Calculated properties

We ran PBE0@PBE on WMoO6 (space group Imma) (shear strain of +3.6% between the [010] and [001] directions) and found that its calculated smallest direct gap is 2.391 eV. When HfZrGe2O8 (space group I-4) (+2% (100) biaxial strain) is calculated with DFT (PBE), the lattice constant c is 10.86 Å, the density is 6.848 g/cm³, the mean distance to the nearest neighbour is 1.867 Å, the shortest distance from Ge to its first shell of neighbours is 1.809 Å, the longest distance from Ge to its first shell of neighbours is 1.817 Å and the strain normal to the (100) plane is -1.520 %. When LiBaGaF6 (space group P-31c) (uniaxial strain ε = -0.5% along [0001]) is calculated with SevenNet-0+D3(BJ) (machine-learned potential), the energy relative to the unstrained cell is 0.061 meV/atom and the uniaxial stress, positive in tension is -0.263 GPa. When Hf2ZrSiO8 (space group R3m) (at the lattice parameters of Hf2ZrTiO8) is calculated with DFT (PBE), the hole mass (harmonic mean over directions) is 1.358 m_e. When ScCu2GaO4 (space group P-3m1) (at 6 gigapascals) is calculated with DFT (PBEsol), the calculated smallest direct gap is 1.752 eV. We ran AM05 on L12 Pt3Zn (space group Pm-3m) and found that its density of states within about 0.2 eV of the Fermi level is 0.897 states/eV per atom. When Ga3B3N5P (space group P-6m2) (at the lattice parameters of Al3B3N5P) is calculated with rev-vdW-DF2, the mean distance to the nearest neighbour is 1.722 Å and the mean distance from the Ga site to its 3 nearest neighbours is 1.722 Å. When NiW2 (space group Fm-3m) is calculated with PET-OMat-S (machine-learned potential) (remark: doubtful: the cell is unstable against strain in DFT), the elastic constant C11 is 258.4 GPa, the elastic constant C12 is 217.5 GPa and the elastic constant C44 is -32.16 GPa. When IrCu3Al8 (space group C222) is calculated with PET-OMAD-S (machine-learned potential), the shear modulus (Hill average) is 27.53 GPa, the Young's modulus (Hill average) is 76.43 GPa, the Poisson's ratio (Hill average) is 0.388, the longitudinal speed of sound in a polycrystal is 5.179 km/s, the transverse speed of sound in a polycrystal is 2.215 km/s and the elastic Debye temperature is 303.8 K. We ran PBE+rVV10L on Re2SSe3 (space group P3m1) and found that its density of states within about 0.2 eV of the Fermi level is 0.717 states/eV per atom. When Al2PBi (space group R-3m) (at the lattice parameters of Al2PSb) is calculated with revPBE+D3(BJ), the lowest optical phonon at the zone centre (negative if imaginary) is 119.6 cm⁻¹. When Zr5CuPb3 (space group P6_3/mcm) is calculated with DFT (LDA), the density of states within about 0.4 eV of the Fermi level is 0.793 states/eV per atom. We ran DFT (PBE) on Li2MgSi2O6 (space group R-3) and found that its volume is 11 Å³ per atom. We ran DFT (PBEsol) on In2AlAs3 (space group I-4m2) (under uniaxial strain of -3% in the [110] direction, other dimensions fixed) and found that its energy relative to the unstrained cell is 6.728 meV/atom and its uniaxial stress, positive in tension is -2.734 GPa. We ran PET-MAD-S 1.6+D3(BJ) (machine-learned potential) on Ga3AlN4 (space group P-43m) (-0.8% (001) biaxial strain) and found that its energy relative to the unstrained cell is 1.207 meV/atom and its mean in-plane stress, positive in tension is -2.250 GPa. We ran hybrid DFT (HSE06) on Gd2CoTiO6 (space group Fm-3m) (remark: doubtful: the run may have ended in a false, metastable or unconverged electronic or spin state) and found that its largest spin moment on one atom is 6.982 μB.